DFT-r2SCAN run on (312)-oriented PtPdNb6 surface in Pm-3 finished: work function = 3.91 eV
DFT-r2SCAN run on (111)-oriented GaNi5Fe2 surface in Cmmm finished: specific surface energy = 2.16 J m-2